Calculated properties

ZnCdSeS (space group Pm)
functional: DFT-PBEsol
formation energy referenced to the Pmn21 phases of Zn2SeS and Cd2SeS: 8.829 meV per atom